AcHfIrO₆ (P312); r²SCAN; calculated band gap: 0.45 eV